Computed values

compound  space group  functional  remark  magnetization M [μ_B/atom]
Ba2HgCdTe4  I-42m  hybrid DFT (HSE06)  -  0.00
RbTl2Br3  P-3m1  r2SCAN+rVV10  -  0.00
BaSrPt2As2  P-3m1  DFT (r2SCAN)  -  0.00
Ho3SbS6  R3  r2SCAN+rVV10  4f moments left out  0.00
MnCr2Se4  C2/m  DFT (r2SCAN)  -  0.00
TlInBr2  Pmmn  r2SCAN+rVV10  -  0.00
Li4YbAs2  R-3m  DFT (r2SCAN)  the magnetic order is undecided  0.01
titanous fluoride  Pm-3m  DFT (PBE)  -  0.25
Hg3Te2Br2  I213  r2SCAN+D4  -  0.00
FeTiO3Br  Pmm2  r2SCAN+U+rVV10  -  0.00
RbOsO3F3  R3  DFT (r2SCAN)  -  0.00
TaW4C5  Amm2  r2SCAN+rVV10  -  0.00